First-principles data

At the PET-MAD-S 1.6 (machine-learned potential) level, MgCdSnGeO6 in R3 (+2% uniaxial strain along [1-100], other dimensions held) shows a strain-induced change in total energy of 4.493 meV per atom and a uniaxial stress (tension positive) of 6.476 GPa. According to PBE, Sn$_{3}$Si$_{5}$ in P-43m (uniaxially strained by -1.2% along [111]) has a theoretical direct gap E$_{g}$,dir of 0.566 eV. According to MACE-MPA-0 (machine-learned potential), Cd2ScAl3O8 in R-3m has a K$_{0}$ of 160 GPa. At the PBE level, Tl$_{2}$AgAsI$_{6}$ in Fm-3m (at 2 gigapascals) shows a mean atomic volume of 36.7 Å³/atom. At the PBEsol level, NiSi2 in Fm-3m shows a stiffness matrix element C44 of 74.36 GPa. At the PET-OMat-S (machine-learned potential) level, SbTe$_{4}$ in P4/mcc (-1.5% isotropic strain within the (001) plane) shows a mean atomic volume of 33.3 Å³/atom. According to LDA, Mo$_{2}$Cu in P-3m1 (at the lattice parameters of Co$_{2}$Cu) has a theoretical band gap of 0.00 eV. At the RPBE level, ZrMoN$_{2}$ in P-6m2 (remark: doubtful: it includes the strain energy of another functional's geometry) shows an enthalpy of formation of -0.88 eV/atom. At the SevenNet-0 (machine-learned potential) level, BaSrRu$_{2}$O$_{6}$ in P4/mmm (uniaxially strained by -2% along [110]) shows a mean atomic volume of 12.9 Å³/atom. At the PBE level, Ir$_{3}$Ni$_{3}$Cd$_{8}$ in C2/m (+0.8% isotropic strain within the (010) plane) shows a cell length a of 9.536 angstrom, a b of 4.302 angstrom, a c of 12.90 angstrom, a ρ of 10.93 g/cm³, a mean NN distance of 2.676 angstrom and a shortest bond length from Ni to its first coordination sphere of 2.541 angstrom. At the PBE level, InAlP2 in Ima2 shows a mean atomic volume of 23.5 Å³/atom. According to PBE, MnFeCo$_{3}$Pd$_{3}$ in P4mm (+0.8% isotropic strain within the (001) plane) has a mean density of states in a window of roughly ±0.2 eV centred on E$_{F}$ of 0.926 states/eV per atom, an electron spin polarization in an energy window around E$_{F}$ of -64.76 %, a maximum spin magnetic moment on a single atom of 3.706 μB, a strain-induced change in total energy of 0.445 meV per atom and a mean in-plane normal stress in the tension-positive convention of 0.849 GPa. At the PBEsol level, a 2D form of GeSe (uniaxial ΔL/L$_{0}$ = +0.8% along the in-plane direction orthogonal to a shortest lattice vector) (remark: doubtful: the k-points may have missed a band edge, or a crossing of bands) shows an average electron effective mass of 0.31 m_e. According to PBE+U, R-Nb$_{2}$O$_{5}$ in C2/m has a m$_{h}$* (harmonic average over directions) of 1.942 m_e. According to PBEsol, TaNbV2O10 in Pm (+2.4% biaxial strain in the (100) plane) has a strain-induced change in total energy of 14.38 meV per atom and a mean in-plane normal stress in the tension-positive convention of 6.520 GPa. According to BLYP, CrGeTe$_{2}$ in Pnnm (ε$_{biax}$ = +1.6% in the (001) plane, all other strains zero) has a mean density of states in a window of roughly ±0.2 eV centred on E$_{F}$ of 0.242 states/eV per atom, an electron spin polarization in an energy window around E$_{F}$ of 99.46 % and a maximum spin magnetic moment on a single atom of 3.842 μB. At the r2SCAN level, Pt$_{3}$PdGe$_{4}$ in Pm shows a mean atomic volume of 16.4 Å³/atom. According to PBEsol, SiSn in R3m (-2% isotropic strain within the (0001) plane) has a cell length a of 4.153 angstrom, a c of 73.39 angstrom, a ρ of 4.669 g/cm³, a mean NN distance of 2.563 angstrom, a shortest bond length from Sn to its first coordination sphere of 2.562 angstrom and a maximum distance from Sn to its first-shell neighbors of 2.602 angstrom. According to rev-vdW-DF2, RuPI in P-6m2 has a mean atomic volume of 21.2 Å³/atom. According to PBE, KScHg$_{2}$F$_{8}$ in Cm has a ρ of 4.006 g/cm³, a mean NN distance of 2.128 angstrom, a cell length a of 19.25 angstrom, a b of 4.086 angstrom, a c of 6.923 angstrom and an angle between the a and c axes of the conventional cell of 104.1 deg. At the r2SCAN level, AgHF$_{2}$ in R-3m (remark: doubtful) shows a m$_{h}$* (harmonic average over directions) of 5.631 m_e. At the PBE level, TiVCo$_{2}$Si$_{2}$ in P2$_{1}$/m (+1% isotropic strain within the (001) plane) (remark: doubtful: the average over energy may be far from the value at the Fermi level itself, and can even change the other way) shows a mean density of states in a window of roughly ±0.4 eV centred on E$_{F}$ of 0.734 states/eV per atom. According to PBE+D3(BJ), Mg$_{2}$Zn$_{2}$OF$_{6}$ in Pmmn has a theoretical band gap of 3.86 eV. According to PBE, Sr$_{2}$ZrPbO$_{6}$ in P4/mmm has a mean atomic volume of 15.3 Å³/atom. At the SevenNet-0 (machine-learned potential) level, LiRuN in P6$_{3}$mc (+2.4% isotropic strain within the (0001) plane) shows a minimum optical phonon frequency ω$_{min}$ at the Γ point (imaginary modes negative) of 35.21 cm⁻¹. According to SCAN, TaNb$_{2}$VN$_{4}$ in R3m has a mean atomic volume of 10.4 Å³/atom. According to PET-OMat-S (machine-learned potential), ZrTi$_{3}$N$_{4}$ in R-3m (+3% isotropic strain within the (0001) plane) has a strain-induced change in total energy of 24.15 meV per atom and a mean in-plane normal stress in the tension-positive convention of 12.44 GPa. According to PBE, PdP2 in C2/c has a minimum optical phonon frequency ω$_{min}$ at the Γ point (imaginary modes negative) of 115.4 cm⁻¹. According to PBEsol, LaAgO$_{2}$ in R-3m (remark: without LO-TO splitting) has a maximum zone-center phonon frequency (no LO-TO splitting) of 578 cm⁻¹. At the MACE-MPA-0 (machine-learned potential) level, InAg7O4 in C2/m shows a VRH shear modulus G of 1.57 GPa, an E$_{VRH}$ of 4.65 GPa, a Poisson's ratio (Hill) of 0.481, a longitudinal sound velocity v$_{l}$ (polycrystalline) of 2.528 km s⁻¹, a v$_{t}$ (polycrystal) of 0.481 km s⁻¹ and a Debye characteristic temperature from elastic data of 61.32 K. According to PET-OMat-S (machine-learned potential), CuAu-ordered GaAlAs2 in P-4m2 (+2% uniaxial strain along [001], other dimensions held) has a strain-induced change in total energy of 2.832 meV per atom and a uniaxial stress (tension positive) of 1.943 GPa. At the PBEsol level, BaPbZr$_{2}$O$_{6}$ in Amm2 shows a mean atomic volume of 14.6 Å³/atom.